| Crystal | Symmetry | Case | Theory | Remark | Result |
|---|---|---|---|---|---|
| bond scission in SiFI3* yielding SiFI2* + I* on Si-terminated HfSi(210) (axes chosen so that b < c < a) | - | - | rev-vdW-DF2 | this method missed its lab check; an adsorbate has partly split; it probably has a faster way to split; no saddle, as the path falls straight to the products | barrier along the proposed path, relative to the adsorbed reactant 0.04 eV |
| amorphous InGaZnO_x (In/Ga/Zn molar ratio 10/1/1) | - | In atom (bonded to 5 O at 2.10 to 2.24 Å), quenched, defect-free, sample ID 7 | r2SCAN | such values missed their lab check, which had only other elements; a learned potential made the glass; the sign means little, as η is near 1 | QCC C_Q for In-115 187 MHz; η (EFG) 0.92 |
| InGaZnO4 in the amorphous state | - | reaction Ga-O + CH3OH → Ga-OCH3 + H-O of one molecule with one Ga-O bond, reacting Ga–O bond of 1.84 Å, one selected for a low-lying TS, attacked Ga 4-fold coordinated by O, leaving O with 3 Ga neighbours at 114° and 152° to the bond, molecule not yet present | r2SCAN+rVV10 | a learned potential made the glass | partial charge of the attacked gallium from Bader analysis 1.89 e; partial charge (Bader) on the leaving O -1.32 e |
| beta-Si3N4 | - | C-Ge pair (C_Si–Ge_Si), total spin moment of 0 μB in the 0 charge state and 1 μB in the -1 charge state, with a metastable structure in the 0 charge state | HISS | such values missed their lab check | vertical optical ionization energy, electron to the conduction band, initial charge state -1 3.74 eV; classical (Franck-Condon) emission energy for radiative hole capture at charge -1 2.89 eV |
| amorphous InGaZnO_x (In/Ga/Zn molar ratio 4/1/1) | - | O atom (bonded to 3 In and 1 Ga; 3.88 Å from the defect) at an O vacancy with one H 4.1 Å away (charge -1; as H on metal; the missing O was bonded to 3 In and 1 Ga; the metals nearest to the vacant site are In at 1.6 Å, In at 1.7 Å, In at 2.5 Å, In at 3.3 Å and In at 3.4 Å) | r2SCAN | such values missed their lab check; a learned potential made the glass; it may ionize in a larger cell; metals trap two of the electrons, and in HSE06 such forms are almost never as stable as charge +1 | ¹⁷O quadrupolar coupling constant C_Q 4.32 MHz; η (EFG) 0.20 |
| In-Zn-O in the amorphous phase (In:Zn at. ratio 1:1) | - | In atom (bonded to 4 O; to 6 O without the defect; 2.72 Å from the defect) at an O vacancy (charge +2; the missing O was bonded to 4 In; nearest metals In at 2.3 Å, In at 2.5 Å, In at 2.7 Å, In at 2.8 Å and Zn at 3.1 Å) | LAK on r2SCAN geometries | such values missed their lab check, which had only other elements; a learned potential made the glass; includes a lasting rearrangement of the glass | QCC C_Q for In-115 281 MHz |
| Zn on Ga's site with added H near the interface of Al2O3 on GaN(0001) | - | Ga-face GaN(0001)/Al2O3, interface no. 1, 3.4 Å on the GaN side | r2SCAN | one site in one model; not checked against measurements | energy gain on capture of a free H atom (positive if bound) without change of the charge state 0 3.52 eV; E_b vs. free H atom (E_F = E_V of GaN, positive when bound) 3.52 eV; hydrogen binding energy referenced to the isolated atom (Fermi energy at the center of the GaN bandgap, positive if favorable) 2.54 eV; H binding energy E_b (free-atom reference, positive if bound, E_F at the GaN CBM) 1.36 eV |
| amorphous In-Ga-Zn oxide (In:Ga:Zn = 2:3:1) | - | O atom (bonded to 2 In and 1 Ga; to 2 In, 1 Ga and 1 Zn without the defect; 1.78 Å from the defect) at interstitial H (charge -1; as a hydroxyl; nearest metals Zn at 2.4 Å, Ga at 2.6 Å, In at 2.7 Å, In at 2.8 Å and Ga at 3.0 Å) | HSE06 on r2SCAN geometries | such values missed their lab check; a learned potential made the glass; it may ionize in a larger cell; metals trap two of the electrons, and in HSE06 such forms are almost never as stable as charge +1 | ¹⁷O quadrupolar coupling constant C_Q 4.19 MHz |
| the reaction Hf(N(CH3)2)2CpN* → Hf(N(CH3)2)2(Cp)* + N* on Hf/N-terminated HfN(100) | - | - | harmonic transition-state theory on rev-vdW-DF2 | this method missed its lab check on barriers; a lower minimum than the products' lies just after the saddle; only an estimate, as no saddle converged | log₁₀(k_−1/s⁻¹), reverse step, per site with θ = 1 for each reacting adsorbate, T = 300 °C 10.0 |
| amorphous Ga-Zn oxide (Ga:Zn = 2:1) | - | O atom (neighbours Ga at 1.83 Å (which has 4 O), Zn at 1.87 Å (3 O), Ga at 1.87 Å (5 O); 2.49 Å from the defect) at interstitial H (charge -1; as H on metal; nearest metals Ga at 1.6 Å, Zn at 1.9 Å, Ga at 3.0 Å, Ga at 3.3 Å and Ga at 3.6 Å) | LAK ΔSCF on r2SCAN geometries | not checked against measurements; a learned potential made the glass; usually not the lowest form at this charge; includes a lasting rearrangement of the glass; without the cell's charged background, about 0.2 eV higher per unit of positive charge | O 1s core-level binding energy shift relative to the O average in the defect-free film -0.39 eV |
| In-Ga-O in the amorphous phase (In:Ga at. ratio 1:5) | - | O atom (neighbours Ga at 1.86 Å (which has 4 O), Ga at 1.91 Å (4 O), Ga at 2.03 Å (4 O); 1.69 Å from the defect) at an O vacancy (charge +2; the missing O was bonded to 3 Ga; nearest metals Ga at 2.2 Å, Ga at 2.3 Å, Ga at 2.3 Å, Ga at 3.4 Å and In at 3.4 Å) | HSE06 ΔSCF on r2SCAN geometries | not checked against measurements; a learned potential made the glass; without the cell's charged background, about 0.2 eV higher per unit of positive charge | O 1s core-level binding energy shift relative to the O average in the defect-free film 0.83 eV |
| pristine Ir(111) | - | band of the skeletal bend at N bonded to two C, Ir and Ti (mixed with the symmetric Ti-N stretch of N bonded to two C, Ir and Ti; rock of CH3 bonded to N; the higher in wavenumber of 2 such; one mode per cell) at the reacting site after the step Ti(NMe2)4 → Ti(NMe2)3* + NMe2*, supercell cross-section 1.0 nm² | rev-vdW-DF2 | such values missed their lab check in r2SCAN+rVV10; the product may have lower forms | harmonic frequency 520 cm^-1 |
| Si(100)-(2×1) slab with one OH at the same end of every dimer in a row and one H at the opposite end | - | F atom (in a molecule with no bond to the surface; bonded to C; one of 3 alike) of intact adsorbed CF3COOH, areal coverage of 0.85 per square nanometer | PBEsol ΔSCF on r2SCAN+rVV10 geometries | the surface is metastable, as it has a lower form; at best metastable, as a reacted form is lower | BE(F 1s) relative to E_vac of the surface prior to adsorption (single-line experimental calibration) 693.08 eV |
| β-Ga2O3 | C2/m | Be on Ga's site, charge -1, at a 4-fold site of Ga, Cs symmetry, atom: the defect's Be, with 4 O as neighbours | r2SCAN | - | on-site IFC along the stiffest principal axis (rest of the lattice fixed) 15.6 eV/Å²; middle eigenvalue of the on-site force-constant matrix with all other atoms held fixed 12.1 eV/Å²; self-force constant along the softest principal axis with the rest of the lattice frozen 6.77 eV/Å² |
| unfunctionalized GaN(10-10) | - | ordered monolayer of the carboxylic acid C12H24O2 (R-COOH → RCOO* + H*, R = undecyl, H* on a surface anion) | r2SCAN+rVV10 on rev-vdW-DF2 geometries | this kind of calculation missed its lab check | surface density that minimises the energy per adsorbed molecule (2.43, 3.04 and 4.06 compared) 2.43 molecules/nm² |
| Mo(110) with 0.5 ML O in threefold hollows, (2×1) | - | band of the bend of NH bonded to two Mo and N (the higher in wavenumber of 2 such; one mode per cell) at the reacting site after the step N2H4 → NHNH2* + H* (N2H4 dissociates at a bond to H), supercell cross-section 1.1 nm² | PBEsol | not checked against measurements; the product may have lower forms | infrared band strength per cell for out-of-plane polarisation 0.0 km/mol |
| polar o-phase ZrO2 (Pca2_1) doped with Ca on 3.12% of cation sites, with 1.56% of the O sites vacant for charge compensation and a further 3.12% vacant uncompensated | - | no applied stress, one quasirandom Zr31CaO61 supercell, single-domain homogeneous reversal, Pbcm-mediated, O crossing from one side of the cation planes to the other | r2SCAN | the same calculation in r2SCAN+rVV10 missed its lab check; real films switch at far lower fields | forward intrinsic coercive field (maximum-slope estimate from the switching path) 14.4 MV/cm; E_c,int from the path's maximum slope, backward direction 13.7 MV/cm |
| ligand-exchange pathway from ReCl5 + Al(CH3)3 to Re(CH3)Cl4 + Al(CH3)2Cl in the gas phase | - | - | r2SCAN-D4//ωB97X-D3(BJ) | not checked against measurements; strong spin-orbit coupling is left out | enthalpy of reaction at 298 K -108.5 kJ mol⁻¹ |
| amorphous Ta2O5 with 4.7 OH per nm² | - | surface O atom (bonded to H and Ta, and to Zr of the adsorbate; donating an H bond to O; 1.2 Å below the adsorbate-free surface's top heavy atom) beside the adsorbed product of the step O-H* + Zr(NEtMe)4 → O-Zr(NEtMe)3* + HNEtMe, coverage 0.79 per nm² | r2SCAN on r2SCAN+rVV10 geometries | one small patch, and a learned potential made the glass; the surface is metastable, as it has a lower form; the product may have lower forms | O Bader charge (ground state) -1.33 e; Bader charge on core-ionised O, counting the hole's positive charge -1.01 e |
| magnesium- and tin-codoped wurtzite AlN, with 25% and 25% of cation sites occupied, respectively | - | σ = 0, Al24Mg12Sn12N48 SQS (one configuration), homogeneous P reversal, wurtzite → h-BN-like → inverted wurtzite | r2SCAN+rVV10 | - | mean anion travel with respect to the cation sublattice 1.222 angstrom; effective charge per anion over the polarization reversal path -2.98 e |
| pristine monoclinic HfO2(001) | - | Si atom (bonded to 3 H and Si, and to O and Hf of the surface) of intact adsorbed Si2H6, areal coverage of 0.95 per square nanometer | r2SCAN ΔSCF on r2SCAN+rVV10 geometries | its lab check passed, but had no case like this; the surface is metastable, as it has a lower form; at best metastable, as a reacted form is lower; a bond of the surface opens | BE(Si 2p3/2) relative to E_vac of the surface prior to adsorption (single-line experimental calibration) 106.91 eV |
| wurtzite AlN with Mg on 16.7% of the cation sites and Zr on 16.7% of the cation sites | - | (0001) film at +1% biaxial strain, one quasi-random Al32Mg8Zr8N48 cell, lowest unconstrained path found for polarization reversal in 48 formula units | r2SCAN | not checked against measurements | transition-state energy for polarization switching, relative to the initial polar state 54.5 meV per formula unit |
| Ga-Zn-O in the amorphous phase (Ga:Zn at. ratio 1:2) | - | Ga atom (bonded to 4 O; 3.65 Å from the defect) at an O vacancy holding one H (charge +1; as H on metal; the missing O was bonded to 1 Ga and 3 Zn; nearest metals Ga at 1.8 Å, Zn at 2.3 Å, Zn at 2.4 Å, Zn at 2.5 Å and Zn at 3.6 Å) | HSE06 on r2SCAN geometries | such values missed their lab check; a learned potential made the glass; the sign means little, as η is near 1 | C_Q(⁷¹Ga) 18.5 MHz |
| 4H-SiC | P63mc | Ca on Si's site, 4H polytype, charge -1, spin 1/2, on the quasi-cubic site of Si, about Cs symmetry, nucleus: Ca with 5 C at 2.23 to 2.95 Å, part of the defect, 2.23 Å from the atom with the most spin | PBEsol on HSE06 geometries | - | C_Q(⁴³Ca) -2.50 MHz; local spin population from Voronoi analysis 0.069 electrons |